Task: estimate the r²SCAN result for Li on Ga's site next to Sn on Ga's site in wurtzite GaN (P63mc) (charge -1, Cs symmetry, local vibrational mode: the 9th highest of 9, in a phonon gap) (remark: its lab check passed, but had no case like this).
Answer: Δω$_{harm}$ (⁷Li → ⁶Li at the defect) 10.0 cm-1 and harmonic wavenumber shift Δν for ¹⁵N-for-¹⁴N substitution at one nitrogen atom 2.03 Å from the defect's lithium -3.1 cm-1